Computed values

Q: What does GFN1-xTB (tight binding) give for a neutral silicon-on-germanium antisite defect (site 2 of 2) in Si₄CGe₃ (Pmm2) (32 atoms/cell)?
A: The calculated energy gap between occupied and unoccupied states is 0.000 eV.

Q: What does DFT (PBEsol) give for a lead substitutional on aluminum (site 2 of 2) in InGaAlSb₃ (Pm) (1-in-4 replacement)?
A: The calculated energy gap between occupied and unoccupied states is 0.000 eV.

Task: estimate the r2SCAN meta-GGA result for an antimony substitutional on tin (site 1 of 2) in Sn₂Ge₉Si (P3m1) (1-in-8 replacement).
Answer: calculated energy gap between occupied and unoccupied states 0.000 eV

Task: estimate the r2SCAN+rVV10 result for beta-PbO₂ (P4₂/mnm).
Answer: calculated energy gap between occupied and unoccupied states 0.000 eV

Task: estimate the HSE06+D3(BJ) result for an yttrium substitutional on bismuth (site 3 of 3) in tsumoite (BiTe) (1-in-18 replacement).
Answer: calculated energy gap between occupied and unoccupied states 0.024 eV

Task: estimate the r2SCAN meta-GGA result for a neutral Sn vacancy in BeZnSn2As4 (I-42m) (32-atom cell).
Answer: calculated energy gap between occupied and unoccupied states 0.000 eV

Task: estimate the r2SCAN meta-GGA result for a rhenium substitutional on antimony in SnSb₂Te₄ (R-3m) (1-in-8 replacement).
Answer: calculated energy gap between occupied and unoccupied states 0.000 eV

Task: estimate the TASK result for a boron substitutional on carbon (site 4 of 6) in PbSi₂C₃ (P3m1) (16.7% B substitution).
Answer: calculated energy gap between occupied and unoccupied states 0.000 eV